DFT results

Calculations on the etch step (*O)SiF3 + HF(g) + HF(g) → *OH + HF(g) + SiF4(g) (HF breaking the last Si-O back bond, with a second HF as the proton's relay; once the site has reacted with 2 HF) on amorphous SiO$_2$ with an OH coverage of 4.1 nm⁻² (site with one Si atom initially bonded to three F (1.56, 1.57, 1.57 Å) and one O (1.60 Å), 1.45 nm² surface cell) with HSE06-D3(BJ)//r2SCAN+rVV10 (remark: not checked against measurements; a better way to the gas may need less; one patch of a glass that a learned potential made; one site of one small amorphous model; the surface is metastable, as it has a lower form) yield a desorption energy of both gaseous products of 0.78 eV.